First-principles data

| Compound | Symmetry | Case | Theory | Remark | Change in net spin moment caused by a single vacancy [μ_B] |
|---|---|---|---|---|---|
| triple perovskite Ba₃NiNb₂O₉ | - | neutral oxygen vacancy defect (Vac_O) | r2SCAN meta-GGA | - | 0.00 |
| monoclinic BaBiO₃ | C2/m | neutral oxygen vacancy defect (Vac_O) | r2SCAN meta-GGA | - | 0.00 |
| magnesium molybdenum nitride Mg₃MoN₄ | Pmn2₁ | neutral nitrogen vacancy defect (Vac_N) | r2SCAN meta-GGA | - | 1 |
| lanthanum magnesium titanium oxide La₂MgTiO₆ | P2₁/c | neutral lanthanum vacancy defect (Vac_La) | r2SCAN meta-GGA | - | 1 |
| sodium dysprosium oxide NaDyO₂ | C2/c | neutral oxygen vacancy defect (Vac_O) | r2SCAN meta-GGA | 4f moments left out | 0.00 |
| Ga₃SiCN₃ | Pm | neutral nitrogen vacancy defect (Vac_N) | r2SCAN meta-GGA | - | 1 |
| strontium palladium zinc phosphide Sr₂Pd₇ZnP₃ | I-4m2 | neutral zinc vacancy defect (Vac_Zn) | r2SCAN meta-GGA | - | 0.00 |
| barium ruthenium iridium oxide Ba₃Ru₂IrO₉ | R-3m | neutral oxygen vacancy defect (Vac_O) | r2SCAN meta-GGA | - | 0.16 |
| Rb2Pd3Se4 | Fddd | neutral Se vacancy | r2SCAN meta-GGA | - | 0.00 |
| strontium copper ruthenium oxide SrCu₃Ru₄O₁₂ | Im-3 | neutral oxygen vacancy defect (Vac_O) | r2SCAN meta-GGA | - | 0.01 |
| 211 MAX phase Cr₂AlC | - | neutral aluminum vacancy defect (Vac_Al) | r2SCAN meta-GGA | - | 0.83 |
| yttrium antimonide Y₅Sb₃ | P6₃/mcm | neutral yttrium vacancy defect (Vac_Y) | GGA-PBEsol | - | 0.00 |